Computed values

- AlCuAgPt [#47], +1% axial strain in the [010] direction: MACE-MPA-0 (machine-learned potential) ΔE vs. the undeformed cell 0.379 meV per atom, stress along the uniaxial loading direction (positive for tension) 0.836 GPa